Computed values

1. amorphous In-Ga-Zn-O (In:Ga:Zn = 1:4:1), O atom (bonded to 1 In and 2 Ga; 3.44 Å from the defect) at an O vacancy holding one H (charge -1; as H on metal; the missing O was bonded to 3 Ga; nearest metals Ga at 1.7 Å, Ga at 1.7 Å, Ga at 1.7 Å, Ga at 3.5 Å and Ga at 3.7 Å): HSE06 on r2SCAN geometries (remark: such values missed their lab check; a learned potential made the glass; metals trap two of the electrons, and in HSE06 such forms are almost never as stable as charge +1) quadrupole coupling C_Q of ¹⁷O 5.29 MHz
2. amorphous indium-gallium oxide (1:2 In:Ga), O atom (bonded to 1 In and 2 Ga; 3.06 Å from the defect) at interstitial H (charge +1; as a hydroxyl; nearest metals Ga at 2.4 Å, Ga at 2.5 Å, In at 2.6 Å, Ga at 2.9 Å and In at 3.3 Å): LAK on r2SCAN geometries (remark: such values missed their lab check; a learned potential made the glass; includes a lasting rearrangement of the glass) quadrupole coupling C_Q of ¹⁷O 3.94 MHz
3. amorphous indium-zinc oxide (5:1 In:Zn), O atom (bonded to 3 In and 1 Zn; 3.40 Å from the defect) at an O vacancy holding two H (charge +2; as one H on metal and a hydroxyl; the missing O was bonded to 3 In; nearest metals In at 1.9 Å, In at 2.2 Å, In at 2.7 Å, In at 3.1 Å and In at 3.3 Å): HSE06 on r2SCAN geometries (remark: such values missed their lab check; a learned potential made the glass) quadrupole coupling C_Q of ¹⁷O -2.28 MHz
4. Ga2O3 in the amorphous state, O atom (bonded to 3 Ga; 3.15 Å from the defect) at interstitial H (charge +1; as a hydroxyl; nearest metals Ga at 2.4 Å, Ga at 2.5 Å, Ga at 3.0 Å, Ga at 3.1 Å and Ga at 3.2 Å): HSE06 on r2SCAN geometries (remark: such values missed their lab check; a learned potential made the glass) quadrupole coupling C_Q of ¹⁷O 4.93 MHz
5. amorphous Ga-Zn oxide (Ga:Zn = 2:1), O atom (bonded to 2 Ga and 1 Zn at 1.82 to 1.99 Å) (the lower in coupling of 2 such), defect-free, quenched sample 6: r²SCAN (remark: such values missed their lab check; a learned potential made the glass; the sign means little, as η is near 1) quadrupole coupling C_Q of ¹⁷O 5.30 MHz, field-gradient asymmetry η 0.90
6. amorphous In-Ga-Zn-O (In:Ga:Zn = 1:1:2), O atom (bonded to 1 In, 1 Ga and 1 Zn; to 1 In, 2 Ga and 1 Zn without the defect; 3.09 Å from the defect) at an O vacancy (charge +2; the missing O was bonded to 1 In and 2 Ga; nearest metals Ga at 1.8 Å, In at 2.4 Å, Ga at 2.7 Å, Ga at 3.2 Å and In at 3.6 Å): r²SCAN (remark: such values missed their lab check; a learned potential made the glass) quadrupole coupling C_Q of ¹⁷O 4.14 MHz, field-gradient asymmetry η 0.24
7. amorphous indium-zinc oxide (2:1 In:Zn), O atom (bonded to 1 In and 2 Zn; to 1 In and 3 Zn without the defect; 3.54 Å from the defect) at an O vacancy holding one H (charge +1; as H on metal; the missing O was bonded to 2 In and 1 Zn; nearest metals Zn at 1.8 Å, In at 2.1 Å, In at 2.6 Å, In at 3.7 Å and Zn at 3.8 Å): LAK on r2SCAN geometries (remark: such values missed their lab check; a learned potential made the glass; includes a lasting rearrangement of the glass) quadrupole coupling C_Q of ¹⁷O 2.00 MHz
8. amorphous In-Ga-Zn-O (In:Ga:Zn = 2:1:2), O atom (bonded to 2 In, 1 Ga and 1 Zn; 3.25 Å from the defect) at interstitial H (charge -1; as a hydroxyl; nearest metals Zn at 2.4 Å, Zn at 2.5 Å, In at 2.7 Å, In at 2.9 Å and In at 3.0 Å): r²SCAN (remark: such values missed their lab check; a learned potential made the glass; it may ionize in a larger cell; metals trap two of the electrons, and in HSE06 such forms are almost never as stable as charge +1; includes a lasting rearrangement of the glass; the sign means little, as η is near 1) quadrupole coupling C_Q of ¹⁷O 1.88 MHz, field-gradient asymmetry η 0.92
9. amorphous gallium-zinc oxide (1:1 Ga:Zn), O atom (bonded to 2 Ga and 1 Zn; 3.41 Å from the defect) at an O vacancy holding two H (charge 0; as two H on metals; the missing O was bonded to 2 Ga and 1 Zn; nearest metals Ga at 1.8 Å, Zn at 2.0 Å, Zn at 3.0 Å, Zn at 3.1 Å and Ga at 3.2 Å): HSE06 on r2SCAN geometries (remark: such values missed their lab check; a learned potential made the glass; includes a lasting rearrangement of the glass) quadrupole coupling C_Q of ¹⁷O 4.18 MHz
10. amorphous In-Ga-Zn-O (In:Ga:Zn = 2:3:1), O atom (bonded to 2 In, 1 Ga and 1 Zn at 2.01 to 2.19 Å), pristine, quenched model 6: r²SCAN (remark: such values missed their lab check; a learned potential made the glass; the sign means little, as η is near 1) quadrupole coupling C_Q of ¹⁷O -2.85 MHz, field-gradient asymmetry η 0.99
11. amorphous indium-zinc oxide (1:5 In:Zn), O atom (bonded to 4 Zn at 1.92 to 2.03 Å) (the lower in coupling of 2 such), pristine, quenched model 3: r²SCAN (remark: such values missed their lab check; a learned potential made the glass; the sign means little, as η is near 1) quadrupole coupling C_Q of ¹⁷O -1.64 MHz, field-gradient asymmetry η 0.99
12. amorphous In-Ga-Zn-O (In:Ga:Zn = 4:1:1), O atom (bonded to 2 In and 1 Zn; 3.80 Å from the defect) at an O vacancy holding two H (charge +2; as one H on metal and a hydroxyl; the missing O was bonded to 4 In; nearest metals In at 2.1 Å, In at 2.3 Å, In at 2.5 Å, In at 2.6 Å and Ga at 3.3 Å): r²SCAN (remark: such values missed their lab check; a learned potential made the glass) quadrupole coupling C_Q of ¹⁷O 3.90 MHz, field-gradient asymmetry η 0.39
13. amorphous indium-gallium oxide (1:1 In:Ga), O atom (bonded to 1 In and 3 Ga; to 1 In and 2 Ga without the defect; 3.08 Å from the defect) at interstitial H (charge -1; as a hydroxyl; nearest metals Ga at 2.4 Å, In at 2.5 Å, In at 2.6 Å, Ga at 3.1 Å and In at 3.2 Å): LAK on r2SCAN geometries (remark: such values missed their lab check; a learned potential made the glass; metals trap two of the electrons, and in HSE06 such forms are almost never as stable as charge +1; includes a lasting rearrangement of the glass) quadrupole coupling C_Q of ¹⁷O 1.53 MHz
14. amorphous indium-zinc oxide (1:2 In:Zn), O atom (bonded to 3 In and 1 Zn; 2.70 Å from the defect) at an O vacancy holding one H (charge +1; as H on metal; the missing O was bonded to 5 Zn; nearest metals Zn at 1.9 Å, Zn at 2.0 Å, Zn at 2.1 Å, Zn at 2.4 Å and Zn at 2.5 Å): LAK on r2SCAN geometries (remark: such values missed their lab check; a learned potential made the glass) quadrupole coupling C_Q of ¹⁷O 2.12 MHz
15. amorphous indium-gallium oxide (2:1 In:Ga), O atom (bonded to 2 In and 1 Ga; 2.48 Å from the defect) at an O vacancy (charge +2; the missing O was bonded to 4 In; nearest metals In at 2.3 Å, In at 2.3 Å, In at 2.5 Å, In at 2.7 Å and Ga at 3.8 Å): LAK on r2SCAN geometries (remark: such values missed their lab check; a learned potential made the glass) quadrupole coupling C_Q of ¹⁷O 4.90 MHz
16. amorphous In-Ga-Zn-O (In:Ga:Zn = 2:1:3), O atom (bonded to 2 In and 2 Zn; 2.84 Å from the defect) at an O vacancy holding two H (charge +2; as one H on metal and a hydroxyl; the missing O was bonded to 4 In; nearest metals In at 2.2 Å, In at 2.2 Å, In at 2.5 Å, Zn at 3.0 Å and In at 3.1 Å): r²SCAN (remark: such values missed their lab check; a learned potential made the glass; includes a lasting rearrangement of the glass) quadrupole coupling C_Q of ¹⁷O 1.82 MHz, field-gradient asymmetry η 0.89
17. amorphous gallium-zinc oxide (1:2 Ga:Zn), O atom (bonded to 2 Ga and 2 Zn at 1.87 to 2.13 Å), pristine, quenched model 4: HSE06 on r2SCAN geometries (remark: such values missed their lab check; a learned potential made the glass) quadrupole coupling C_Q of ¹⁷O -1.45 MHz
18. amorphous In-Ga-Zn-O (In:Ga:Zn = 1:2:1), O atom (bonded to 1 In and 2 Ga; 2.82 Å from the defect) at an O vacancy holding one H (charge -1; as H on metal; the missing O was bonded to 1 In, 1 Ga and 1 Zn; nearest metals Zn at 1.7 Å, Ga at 1.9 Å, In at 2.6 Å, Ga at 3.0 Å and Ga at 3.4 Å): LAK on r2SCAN geometries (remark: such values missed their lab check; a learned potential made the glass; it may ionize in a larger cell; metals trap two of the electrons, and in HSE06 such forms are almost never as stable as charge +1) quadrupole coupling C_Q of ¹⁷O 4.89 MHz
19. amorphous In-Ga-Zn-O (In:Ga:Zn = 1:3:6), O atom (neighbours Zn at 1.92 Å (which has 3 O), Zn at 1.99 Å (3 O), Zn at 2.01 Å (4 O), Zn at 2.09 Å (4 O); 2.86 Å from the defect) at an O vacancy holding one H (charge -1; as H on metal; the missing O was bonded to 1 Ga and 2 Zn; nearest metals Ga at 1.8 Å, Zn at 1.9 Å, Zn at 2.5 Å, Ga at 2.9 Å and Zn at 3.4 Å): r²SCAN (remark: such values missed their lab check; a learned potential made the glass; it may ionize in a larger cell; metals trap two of the electrons, and in HSE06 such forms are almost never as stable as charge +1) quadrupole coupling C_Q of ¹⁷O -3.35 MHz, field-gradient asymmetry η 0.19
20. amorphous indium-gallium oxide (1:5 In:Ga), O atom (bonded to 1 In and 2 Ga; to 2 In and 2 Ga without the defect; 3.80 Å from the defect) at an O vacancy (charge +2; the missing O was bonded to 1 In and 2 Ga; nearest metals Ga at 2.1 Å, Ga at 2.4 Å, In at 2.5 Å, Ga at 3.6 Å and Ga at 3.6 Å): r²SCAN (remark: such values missed their lab check; a learned potential made the glass; includes a lasting rearrangement of the glass; the sign means little, as η is near 1) quadrupole coupling C_Q of ¹⁷O -3.84 MHz, field-gradient asymmetry η 0.92
21. amorphous indium-gallium oxide (3:1 In:Ga), O atom (bonded to 2 In and 1 Ga; 3.35 Å from the defect) at an O vacancy (charge +2; the missing O was bonded to 2 In and 1 Ga; nearest metals In at 2.3 Å, Ga at 2.3 Å, In at 2.4 Å, Ga at 3.2 Å and In at 3.4 Å): r²SCAN (remark: such values missed their lab check; a learned potential made the glass; includes a lasting rearrangement of the glass) quadrupole coupling C_Q of ¹⁷O 5.24 MHz, field-gradient asymmetry η 0.14
22. amorphous InGaZnO4, O atom (bonded to 3 Ga; 3.62 Å from the defect) at an O vacancy holding one H (charge -1; as H on metal; the missing O was bonded to 1 In and 2 Ga; nearest metals Ga at 1.7 Å, Ga at 1.8 Å, In at 2.4 Å, Zn at 2.8 Å and Zn at 3.2 Å): LAK on r2SCAN geometries (remark: such values missed their lab check; a learned potential made the glass; metals trap two of the electrons, and in HSE06 such forms are almost never as stable as charge +1) quadrupole coupling C_Q of ¹⁷O 4.77 MHz
23. amorphous In-Ga-Zn-O (In:Ga:Zn = 10:1:1), O atom (bonded to 3 In; 2.71 Å from the defect) at an O vacancy holding one H (charge -1; as H on metal; the missing O was bonded to 3 In; nearest metals In at 1.8 Å, In at 2.2 Å, In at 2.2 Å, In at 2.9 Å and In at 3.6 Å): HSE06 on r2SCAN geometries (remark: such values missed their lab check; a learned potential made the glass; it may ionize in a larger cell; metals trap two of the electrons, and in HSE06 such forms are almost never as stable as charge +1) quadrupole coupling C_Q of ¹⁷O 5.79 MHz
24. amorphous indium-zinc oxide (1:3 In:Zn), O atom (bonded to 3 In and 1 Zn at 1.94 to 2.15 Å), pristine, quenched model 5: r²SCAN (remark: such values missed their lab check; a learned potential made the glass; the sign means little, as η is near 1) quadrupole coupling C_Q of ¹⁷O -2.02 MHz, field-gradient asymmetry η 0.99